Simulation summary

| Formula | Space group | System | Functional | Remark | Isotropic hyperfine coupling constant of ¹⁷⁷Hf [MHz] | ¹⁷⁷Hf anisotropic hyperfine parameter b (A∥ = a + 2b) [MHz] |
|---|---|---|---|---|---|---|
| hafnium(IV) oxide (HfO2) | Pca2_1, no. 29 | defect pair of a substitutional Si impurity at the Hf site and a substitutional Zr impurity at the Hf site (Si_Hf–Zr_Hf), charge +1, spin 1/2, about C1 symmetry, nucleus: Hf with 7 O at 2.05 to 2.32 Å, 3.54 Å from the atom with the most spin | HSE | the electron may be partly the host's own; the isotropic part lacks core polarization | -5.14 | 0.17 |